DFT results

Within HSE06-D3(BJ)//r2SCAN+rVV10, a neutral Sn atom on Ge's site in hydrogen-terminated Ge(001)-2×1 surface (1.28 nm² slab cell) (remark: r2SCAN+rVV10 missed its lab check) is found to have a ΔE(9→6), negative when favorable of -0.01 eV.
Within HSE06-D3(BJ)//r2SCAN+rVV10, a neutral As atom on Si's site in bromine-terminated Si(001)-2×1 surface (2.36 nm² slab cell) (remark: r2SCAN+rVV10 missed its lab check; its electronic state is in doubt) is found to have a ΔE(9→6), negative when favorable of 0.02 eV and a segregation energy from the ninth atomic layer to the top atomic layer, with that site's Br gone to the gas as ½ Br2 (negative if favourable) of 0.42 eV.
A neutral B atom on Ge's site in chlorine-terminated Ge(001)-2×1 surface (1.28 nm² slab cell) was studied in HSE06-D3(BJ)//r2SCAN+rVV10 (remark: r2SCAN+rVV10 missed its lab check), where its ΔE(9→6), negative when favorable equals -0.01 eV and its segregation energy from the ninth atomic layer to the top atomic layer, with that site's Cl gone to the gas as ½ Cl2 (negative if favourable) equals 2.10 eV.
Within r2SCAN+rVV10, a neutral Al atom on Ge's site in unpassivated, adsorbate-free Ge(001) surface, 2×1 (1.28 nm² slab cell) (remark: this method missed its lab check; may include the trapping of the dopant's carrier) is found to have a ΔE(9→6), negative when favorable of -0.01 eV.
Within RPBE//r2SCAN+rVV10, a neutral Sn atom on Si's site in H:Si(001)-2×1 (periodic cell with a 2.36 nm² cross section) (remark: r2SCAN+rVV10 missed its lab check) is found to have a segregation energy from the ninth atomic layer to the sixth atomic layer (negative if favourable) of -0.03 eV.
Within RPBE//r2SCAN+rVV10, a neutral Pb atom on Si's site in hydrogen-terminated Si(001)-2×1 surface with an in-plane strain of −3.0% (periodic cell with a 2.22 nm² cross section) (remark: r2SCAN+rVV10 missed its lab check) is found to have a segregation energy from the ninth atomic layer to the sixth atomic layer (negative if favourable) of -0.03 eV.
Within rev-vdW-DF2//r2SCAN+rVV10, a neutral P atom on Si's site in H-covered Si(001)-2×1, strained by −3.0% in its plane (2.22 nm² slab cell) (remark: r2SCAN+rVV10 missed its lab check) is found to have a ΔE(9→6), negative when favorable of 0.01 eV and a segregation energy from the ninth atomic layer to the top atomic layer, with that site's H gone to the gas as ½ H2 (negative if favourable) of -0.54 eV.
A neutral C atom on Si's site in Br-covered Si(001)-2×1 (2.36 nm² cell) was studied in rev-vdW-DF2//r2SCAN+rVV10 (remark: r2SCAN+rVV10 missed its lab check), where its ΔE(9→6), negative when favorable equals -0.03 eV.